At the CCSD(T)//ωB97X-D3(BJ) level, dissociative electron attachment to gas-phase MoOCl3 yielding MoCl3⁻ + O (remark: not checked against measurements; a large triples correction) shows a thermochemical threshold energy at 0 K of 3.66 eV.
At the r²SCAN on r²SCAN+rVV10 geometries level, a surface Al atom (bonded to 6 Ru and 2 Al, and to W of the adsorbate; 0.3 Å below the adsorbate-free surface's top heavy atom) beside intact adsorbed WCl5 on bare RuAl(110) (coverage 1.00 per nm²) (remark: at best metastable, as a reacted form is lower) shows a Bader charge of Al (ground state) of 1.77 e.